First-principles data

We ran r2SCAN+D3(BJ)-ATM on the (100) surface of PdGaAl (I4mm) (film thickness 8.3 Å) and found that its density of states within about 0.2 eV of the Fermi level is 0.261 states/eV per atom.

We ran HSE06 on Ca incorporated on the Zr sublattice in monoclinic zirconia (P21/c) (on 1 of 8 sublattice sites) (remark: doubtful: it includes the strain energy of another functional's geometry) and found that its substitution energy is 7.39 eV.

We ran CHGNet 0.3.0 (machine-learned potential) on SmCsSe2 (R-3m) and found that its volume is 34.7 Å³/atom.

We ran HSE06 on the (001) surface of AlSn4 (Ccce) (film thickness 9.9 Å) and found that its calculated band gap is 0.00 eV.

We ran HISS on La4GePTe2 (P2/m) and found that its density of states within about 0.4 eV of the Fermi level is 0.264 states/eV per atom.

When the (100) surface of WPd3 (Pmmn) (film thickness 6.8 Å) is calculated with rev-vdW-DF2, the density of states within about 0.2 eV of the Fermi level is 0.910 states/eV per atom.

We ran LDA on a (001) slab of Sc3Se (thickness ≈ 8 Å, Al substituted for the outermost Sc) and found that its density of states within about 0.2 eV of the Fermi level is 0.756 states/eV per atom.

When Fe substituting for Cu in TiWNiCu (P4mm) (1 in 8) is calculated with r2SCAN, the density of states within about 0.4 eV of the Fermi level is 0.766 states/eV per atom, the spin polarisation near the Fermi level is 9.73 % and the largest spin moment on one atom is 1.929 μB.

When the (100) surface of Zr2AuAg (I4/mmm) (6.3 Å film) is calculated with PET-MAD-S 1.6 (machine-learned potential), the surface energy is 1.58 J/m2.

We ran HSE06 on the (010) surface of ZrPt6Zn5 (Cmmm) (film thickness 18.0 Å) and found that its work function is 4.55 eV.

We ran LDA on Ti4InGa (C2/m) and found that its density of states within about 0.2 eV of the Fermi level is 0.891 states/eV per atom.

We ran MACE-MPA-0 (machine-learned potential) on WMo2Al8 (C2/m) and found that its shear modulus (Hill average) is 89.91 GPa, its Young's modulus (Hill average) is 225.4 GPa, its Poisson's ratio (Hill average) is 0.254, its longitudinal speed of sound in a polycrystal is 6.699 km/s, its transverse speed of sound in a polycrystal is 3.849 km/s and its elastic Debye temperature is 519.4 K.

We ran LDA on a neutral In-on-Ag antisite in Sc4Ag2InAl (R-3m) (32-atom cell) and found that its density of states within about 0.4 eV of the Fermi level is 0.856 states/eV per atom.

When the (010) surface of Cs2AgCuO4 (Amm2) (film thickness 13.0 Å) is calculated with PBEsol, the surface energy is 0.18 J/m2.

When the (001) surface of Hf2Zr2Nb3N7 (C2/m) (film thickness 14.0 Å) is calculated with r2SCAN+SOC (remark: doubtful: it includes the strain energy of another functional's geometry), the surface energy is 2.14 J/m2.

When Zn incorporated on the Co sublattice (12-fold site) in antiperovskite tetracobalt nitride (on 1 of 32 sublattice sites) is calculated with PBEsol, the lattice constant a is 3.673 Å, the mean distance from the doped site to its 12 nearest neighbours is 2.650 Å and the change in volume per atom is 0.233 %.

When TiIrCoAl (P4mm) is calculated with PBEsol+DMFT, the calculated band gap is 0.00 eV.

We ran r2SCAN on the (001) surface of MnSb2 (manganese diantimonide) (Pa-3) (film thickness 6.5 Å) and found that its density of states within about 0.2 eV of the Fermi level is 0.494 states/eV per atom, its spin polarisation near the Fermi level is 31.04 % and its largest spin moment on one atom is 3.883 μB.

We ran optB88-vdW on W substituting for Ta in TaNi9Sb2 (P4/mmm) (1 in 4) and found that its density of states within about 0.4 eV of the Fermi level is 0.717 states/eV per atom.

We ran MACE-MPA-0 (machine-learned potential) on the (11-20) surface of Ir2PdNi (R-3m) (4.0 Å film) and found that its surface energy is 2.24 J/m2.

When the (101) surface of RhAuIn4 (P4/mmm) (7.4 Å film) is calculated with PBEsol (remark: doubtful), the density of states within about 0.2 eV of the Fermi level is 0.504 states/eV per atom.

When Ga incorporated on the Al sublattice in VAl12 (Im-3) (on 1 of 24 sublattice sites) is calculated with LDA, the density of states within about 0.4 eV of the Fermi level is 0.524 states/eV per atom.

When La2Ni4P3 (I-4m2) is calculated with PBEsol+DMFT, the largest lasting moment of a d shell in the paramagnet is 0.043 μB, the largest instantaneous moment of a d shell is 0.998 μB and the mass enhancement of the quasiparticles is 1.181.

When Ru6NiCu2Al5 (P4mm) is calculated with PBEsol+DMFT, the largest lasting moment of a d shell in the paramagnet is 0.315 μB and the largest instantaneous moment of a d shell is 1.522 μB.